DFT results

r²SCAN+D3(BJ) predicts that a sheet of LiOH (P4/nmm) (1 layer) has a thickness t measured between outermost atomic centres of 3.602 angstrom and a length of lattice vector a of 3.509 angstrom.
DFT-PBE gives a neutral Ti-site vacancy (V_{Ti}) in a sheet of SnMgTiTe4 (calculated in a cell of 28 atoms) a thickness t measured between outermost atomic centres of 11.01 angstrom, a mean radial displacement of the defect's first coordination shell (positive outward) of 0.007 angstrom and a largest host-atom relaxation distance of 0.474 angstrom.
DFT-PBEsol predicts that a neutral Te-site vacancy (V_{Te}) (site 1 of 3) in a sheet of Sb4SeTe5 (calculated in a cell of 20 atoms) has a thickness t measured between outermost atomic centres of 7.271 angstrom, a mean radial displacement of the defect's first coordination shell (positive outward) of -0.082 angstrom and a largest host-atom relaxation distance of 0.351 angstrom.
DFT-PBEsol gives neutral Sb on the In site (Sb_{In}) in a sheet of InSbSe3 (calculated in a cell of 20 atoms) a thickness t measured between outermost atomic centres of 6.830 angstrom, a mean radial displacement of the defect's first coordination shell (positive outward) of 0.054 angstrom and a largest host-atom relaxation distance of 0.103 angstrom.
DFT-PBE gives Cl on the S site (Cl_{S}) (next to 1 Ta and 2 W) in a sheet of TaWS4 (12.5% Cl doping) a thickness t measured between outermost atomic centres of 3.203 angstrom, a ⟨d⟩ from the doped site to its 3 NNs of 2.517 angstrom and a per-atom area change ΔA/A0 of -0.474 %.
DFT-PBE predicts that a neutral S-site vacancy (V_{S}) in a sheet of TaS2 (+4% in-plane biaxial strain, 36-atom supercell) has a thickness t measured between outermost atomic centres of 3.128 angstrom, a mean radial displacement of the defect's first coordination shell (positive outward) of 0.364 angstrom and a largest host-atom relaxation distance of 1.469 angstrom.
DFT-PBE gives Sb substituting for Te in a sheet of Ga2TeSe (under +0.5% of biaxial strain in its plane, 25% Sb) a thickness t measured between outermost atomic centres of 5.196 angstrom, a ⟨d⟩ from the doped site to its 3 NNs of 2.710 angstrom and a per-atom area change ΔA/A0 of 0.000 %.
DFT-PBE gives neutral S on the Ga site (S_{Ga}) in a sheet of GaS (calculated in a cell of 36 atoms) a thickness t measured between outermost atomic centres of 5.311 angstrom, a mean radial displacement of the defect's first coordination shell (positive outward) of 0.157 angstrom and a largest host-atom relaxation distance of 0.608 angstrom.
DFT-PBE gives a neutral S-site vacancy (V_{S}) in a sheet of B2S2Te (calculated in a cell of 35 atoms) a thickness t measured between outermost atomic centres of 6.444 angstrom, a mean radial displacement of the defect's first coordination shell (positive outward) of 0.133 angstrom and a largest host-atom relaxation distance of 0.178 angstrom.
rev-vdW-DF2 gives neutral Se on the Ge site (Se_{Ge}) in a sheet of GeSb2Se4 (calculated in a cell of 28 atoms) a thickness t measured between outermost atomic centres of 10.60 angstrom, a mean radial displacement of the defect's first coordination shell (positive outward) of 0.290 angstrom and a largest host-atom relaxation distance of 0.300 angstrom.
DFT-PBE gives neutral Bi on the Te site (Bi_{Te}) (6-fold site) in a sheet of Bi2Te3 (calculated in a cell of 35 atoms) a thickness t measured between outermost atomic centres of 7.598 angstrom, a mean radial displacement of the defect's first coordination shell (positive outward) of -0.010 angstrom and a largest host-atom relaxation distance of 0.063 angstrom.
DFT-PBE gives neutral Te on the S site (Te_{S}) in a sheet of Ge2TeSSe2 (calculated in a cell of 36 atoms) a thickness t measured between outermost atomic centres of 3.644 angstrom, a mean radial displacement of the defect's first coordination shell (positive outward) of 0.111 angstrom and a largest host-atom relaxation distance of 0.138 angstrom.
DFT-r2SCAN predicts that Ge on the Ga site (Ge_{Ga}) in a sheet of InGaS2 (11.1% Ge doping) has a thickness t measured between outermost atomic centres of 4.915 angstrom, a ⟨d⟩ from the doped site to its 4 NNs of 2.536 angstrom and a per-atom area change ΔA/A0 of 1.147 %.
DFT-PBE predicts that a thin (001)-oriented layer of NiH (≈7 Å thick, Ni → V substitution at the outermost Ni sites) has a thickness t measured between outermost atomic centres of 7.210 angstrom and a shortest interatomic distance between a substituted site and the remainder of the film of 1.987 angstrom.
DFT-PBEsol predicts that I on the Se site (I_{Se}) in a sheet of SnSeTe (25% I doping) has a thickness t measured between outermost atomic centres of 3.832 angstrom, a ⟨d⟩ from the doped site to its 3 NNs of 3.129 angstrom and a per-atom area change ΔA/A0 of 4.661 %.
rev-vdW-DF2 predicts that a 2D sheet of Si3H (P-3m1) (number of layers: 1) has a thickness t measured between outermost atomic centres of 10.11 angstrom and a length of lattice vector a of 3.848 angstrom.
DFT-PBE gives a (101) film of TiH2 (about 8 Å thick, with O for the outermost H) a thickness t measured between outermost atomic centres of 6.818 angstrom and a shortest interatomic distance between a substituted site and the remainder of the film of 1.978 angstrom.
DFT-PBE gives a thin (001)-oriented layer of Fe (thickness t ≈ 7 Å) (remark: doubtful) a thickness t measured between outermost atomic centres of 5.655 angstrom.
DFT-PBEsol predicts that S substituting for P in a sheet of AgBiPCl (under +1% of biaxial strain in its plane, 25% S) has a thickness t measured between outermost atomic centres of 4.519 angstrom, a ⟨d⟩ from the doped site to its 6 NNs of 2.764 angstrom and a per-atom area change ΔA/A0 of 0.000 %.
DFT-PBEsol predicts that a neutral S-site vacancy (V_{S}) in a sheet of WS2 (calculated in a cell of 36 atoms) has a thickness t measured between outermost atomic centres of 3.251 angstrom, a mean radial displacement of the defect's first coordination shell (positive outward) of -0.021 angstrom and a largest host-atom relaxation distance of 0.091 angstrom.
DFT-PBE predicts that Bi on the Sn site (Bi_{Sn}) in a sheet of SnSe2 (25% Bi doping) has a thickness t measured between outermost atomic centres of 3.256 angstrom, a ⟨d⟩ from the doped site to its 6 NNs of 2.875 angstrom and a per-atom area change ΔA/A0 of 2.403 %.
DFT-PBEsol predicts that neutral Te on the Hf site (Te_{Hf}) in a sheet of HfTe2 (calculated in a cell of 36 atoms) has a thickness t measured between outermost atomic centres of 3.605 angstrom, a mean radial displacement of the defect's first coordination shell (positive outward) of 0.078 angstrom and a largest host-atom relaxation distance of 0.105 angstrom.
DFT-PBE gives a thin (110)-oriented layer of LiAl (≈11 Å thick, Li → Zn substitution at the outermost Li sites) (remark: doubtful) a thickness t measured between outermost atomic centres of 9.651 angstrom.
DFT (LDA) gives a neutral Te-on-Bi antisite in a sheet of BiSbTe3 (20-atom cell) a thickness t measured between outermost atomic centres of 7.434 angstrom, a mean radial displacement of the defect's first coordination shell (positive outward) of 0.025 angstrom and a largest host-atom relaxation distance of 0.427 angstrom.
DFT-r2SCAN gives As substituting for S (site 1 of 5) in a sheet of Hf2Zr3S10 (5% As) a thickness t measured between outermost atomic centres of 3.146 angstrom, a ⟨d⟩ from the doped site to its 3 NNs of 2.710 angstrom and a per-atom area change ΔA/A0 of -0.414 %.
DFT-PBE predicts that P on the Te site (P_{Te}) (3-fold site) in a sheet of Sb2Te3 (3.7% P doping) has a thickness t measured between outermost atomic centres of 7.470 angstrom, a ⟨d⟩ from the doped site to its 3 NNs of 2.644 angstrom and a per-atom area change ΔA/A0 of -1.339 %.
DFT-PBE gives a neutral Ge-site vacancy (V_{Ge}) (next to 1 S and 2 Se) in a sheet of Ge2SSe (calculated in a cell of 32 atoms) a thickness t measured between outermost atomic centres of 2.702 angstrom, a mean radial displacement of the defect's first coordination shell (positive outward) of 0.181 angstrom and a largest host-atom relaxation distance of 0.280 angstrom.
r²SCAN+D3(BJ) predicts that a 2D sheet of SiH (P-3m1) (thickness of 5 layers) has a thickness t measured between outermost atomic centres of 23.43 angstrom.
DFT-PBEsol gives a neutral Te-site vacancy (V_{Te}) (next to 4 Hf) in a sheet of HfTe3 (calculated in a cell of 32 atoms) a thickness t measured between outermost atomic centres of 6.803 angstrom, a mean radial displacement of the defect's first coordination shell (positive outward) of 0.169 angstrom and a largest host-atom relaxation distance of 0.211 angstrom.
DFT-PBEsol predicts that a neutral Ga-site vacancy (V_{Ga}) (next to 1 Ga and 3 Se) in a sheet of Ga2SeS (calculated in a cell of 36 atoms) has a thickness t measured between outermost atomic centres of 4.996 angstrom, a mean radial displacement of the defect's first coordination shell (positive outward) of -0.690 angstrom and a largest host-atom relaxation distance of 1.018 angstrom.
DFT-PBEsol gives a neutral Bi-site vacancy (V_{Bi}) (site 2 of 2) in a sheet of Bi2InSbTe6 (calculated in a cell of 20 atoms) a thickness t measured between outermost atomic centres of 7.655 angstrom, a mean radial displacement of the defect's first coordination shell (positive outward) of 0.012 angstrom and a largest host-atom relaxation distance of 1.658 angstrom.
DFT-PBEsol predicts that I substituting for Te in a sheet of HfSeTe (14.3% I) has a thickness t measured between outermost atomic centres of 3.417 angstrom, a ⟨d⟩ from the doped site to its 3 NNs of 2.949 angstrom and a per-atom area change ΔA/A0 of -1.412 %.